First-principles data

short-circuited IrO2(101)/ZnO(0001)/IrO2(101) capacitor with a wurtzite film and O-terminated electrodes, 8 cation planes thick, rutile IrO2 strained to fit the film, abrupt single-domain model by r²SCAN+rVV10 (remark: not checked against measurements; sensitive to spin; a band edge is near the Fermi level in r2SCAN+rVV10, so carriers may spill into the film) => mid-film electric displacement 80.6 μC cm⁻²